CuInAsO3I (P-1), N on O's site by r2SCAN+rVV10, against HSE06's band edges → ionisation energy of the N acceptor (EA − E_VBM) 0.15 eV, ionisation energy of the defect's deepest level with respect to the closer band edge 0.15 eV
MgBe4TeSe4 (Cc), N-on-Se substitution (N_Se) by r2SCAN+rVV10, against HSE06's band edges → ionisation energy of the N acceptor (EA − E_VBM) 0.54 eV, ionisation energy of the defect's deepest level with respect to the closer band edge 0.54 eV